First-principles data

Within RPBE//rev-vdW-DF2, Ni(CH3)Cl/Ni(111) (remark: the same calculation in rev-vdW-DF2 missed its lab check) is found to have a formation energy relative to Ni(s), CH4(g), HCl(g) and H2(g) of 0.73 eV. Within optB86b-vdW on r2SCAN geometries, a neutral Ni vacancy in NiSi2 in Fm-3m (remark: not checked against measurements) is found to have a formation energy referenced to bulk Ni of 2.18 eV. V_O near the HfSiO4/Si(001) interface (2.9 Å into the amorphous HfSiO4 from interface 2, the lower (001) face of Si against HfSiO4, at a site bonded to 3 Hf, Fermi level at the VBM of Si, against O2 molecules) was studied in r2SCAN (remark: one site in one model; includes a wider rearrangement of the stack; the carrier is trapped on other atoms nearby; not converged with the cell's size; not checked against measurements), where its defect formation energy in charge state +1 equals 5.45 eV. interstitial-type O defect near the interface of a monoclinic HfO2(001) layer on non-crystalline SiO2 (6.3 Å into the monoclinic HfO2 from interface 1, bonded to 3 Hf + 1 O at charge +2, bonded to 3 Hf at charge -2, Fermi level at the VBM of monoclinic HfO2, against O2 molecules) was studied in HSE06 (remark: one site in one model; the defect moves or rebonds away from this site; its depth differs with its charge; not checked against measurements), where its defect formation energy in charge state -2 equals 6.36 eV. interstitial oxygen near the interface of SiO2 on (001) Si under a biaxial tension of 1.5% (0.5 Å into the Si from interface 1, bonded to 2 Si at charge 0, Fermi level at the VBM of Si, against O2 molecules) was studied in HISS (remark: one site in one model; includes a wider rearrangement of the stack; the defect moves or rebonds away from this site; not checked against measurements), where its defect formation energy in charge state 0 equals -4.77 eV. Within r2SCAN, one water molecule incorporated either molecularly or dissociatively (two OH) in amorphous GaZnO of composition Ga:Zn = 1:2 (at a site beside a void where it rests at charge 0 as two hydroxyls, with O bonded to Ga at 1.90 Å, Zn at 2.03 Å, Zn at 2.44 Å, and O bonded to Zn at 1.99 Å, Zn at 2.05 Å, Zn at 2.36 Å, Fermi level at the conduction band minimum, against water vapour) (remark: a learned potential made the glass; not checked against measurements, and a related check on crystals missed; without dispersion; one site in one model) is found to have a formation energy in charge state 0 of -0.90 eV. Within r2SCAN+rVV10//rev-vdW-DF2, C(ads) on Mo(110) precovered with acac (C5H7O2) at 2.3 ligands/nm² (1.75 nm² cell, acac: acetylacetonate) (remark: the same calculation in rev-vdW-DF2 missed its lab check on clean surfaces; the layer has a lower arrangement that the search missed) is found to have an E_form using CH4 gas and H2 gas as references of 0.75 eV. Ga-vacancy defect near the interface of a pseudomorphically strained In0.5Ga0.5As epilayer on InP(001) (2.3 Å into the In0.5Ga0.5As from interface 1, at a site bonded to 4 As, Fermi level at the VBM of In0.5Ga0.5As, against α-Ga) was studied in HISS (remark: one site in one model; a hybrid's energy for a metal is a doubtful reference; not checked against measurements), where its defect formation energy in charge state -2 equals 5.12 eV and its defect formation energy in charge state -3 equals 5.83 eV. Within r2SCAN, a Si vacancy near the interface of SiO2 on the (1-100) face of 4H-SiC (2.8 Å into the 4H-SiC from interface 1, at a site bonded to 4 C, Fermi level at the VBM of 4H-SiC, against Si) (remark: one site in one model; the defect moves or rebonds away from this site; not checked against measurements) is found to have a defect formation energy in charge state +2 of 4.98 eV, a defect formation energy in charge state +1 of 5.76 eV and a defect formation energy in charge state 0 of 7.43 eV. substitutional nitrogen (N_O) near the interface in an amorphous SiO2-on-InGaZnO4 stack, both layers amorphous (6.5 Å into the amorphous InGaZnO4 from interface 1, at a site bonded to 1 Ga + 1 In + 1 Zn, Fermi level at the VBM of amorphous InGaZnO4, against N2 molecules and O2 molecules) was studied in r2SCAN (remark: one site in one model; includes a wider rearrangement of the stack; its depth differs with its charge; not checked against measurements), where its defect formation energy in charge state +1 equals 3.57 eV. Within HSE06, an interstitial N2 molecule in amorphous Ga-Zn oxide (Ga:Zn = 2:1) (at a site beside a void where it rests at charge 0 as an N2 molecule, with N bonded to no metal, and N bonded to no metal, Fermi level at the conduction band minimum, against N2 gas) (remark: a learned potential made the glass; not checked against measurements; without dispersion; one site in one model) is found to have a formation energy in charge state 0 of 1.04 eV. Within rev-vdW-DF2, SiH3SiH2SiH2 adsorbed on Si-terminated tetragonal WSi2(112) precovered with 14.5 F per nm² (1.24 nm² cell) (remark: this method missed its lab check on clean surfaces; the surface itself rearranges; the layer rearranges into a higher form than its reference, and a lower one may exist; the layer has a lower arrangement that the search missed; may include a further rebuilding of the surface) is found to have an E_form using SiH4 gas and H2 gas as references of -0.19 eV and a change in E_ads with respect to the pristine surface (positive = less strongly bound) of 0.88 eV. SiIOC(CH3)(CHC(CH3)(O)) adsorbed on Sc/Si-terminated ScSi(010) (axes c < a < b) was studied in r2SCAN+rVV10//rev-vdW-DF2 (remark: the same calculation in rev-vdW-DF2 missed its lab check; some starts fell apart, so it may be short-lived), where its formation energy relative to CH4(g), H2O(g), SiH4(g), HI(g) and H2(g) equals 1.21 eV. Within r2SCAN, an As monovacancy near the interface of Al2O3-capped, In-terminated InAs(001) (2.0 Å into the InAs from interface 1, the upper cation-terminated (001) face of InAs against Al2O3, at a site bonded to 4 In, Fermi level at the VBM of InAs, against grey As) (remark: one site in one model; includes a wider rearrangement of the stack; not converged with the cell's size; not checked against measurements) is found to have a defect formation energy in charge state -3 of 5.08 eV. Within RPBE//rev-vdW-DF2, Ti(CH3CH(CH3)O)2 adsorbed on Si/Ti-terminated C54-TiSi2(131) (axes a < b < c) (remark: the same calculation in rev-vdW-DF2 missed its lab check) is found to have a formation energy relative to Ti(s), CH4(g), H2O(g) and H2(g) of 1.54 eV. Within RPBE//rev-vdW-DF2, Al(CH3)3Br on the Al-terminated (110) surface of Al3Ta precovered with 8.6 C/nm² (1.4 nm² of surface per periodic cell) (remark: the same calculation in rev-vdW-DF2 missed its lab check on clean surfaces; the surface itself rearranges; the layer rearranges into a lower form than its reference; may include a further rebuilding of the surface) is found to have a formation energy relative to Al(s), HBr(g), CH4(g) and H2(g) of -0.29 eV and a change in E_ads with respect to the pristine surface (positive = less strongly bound) of -0.89 eV.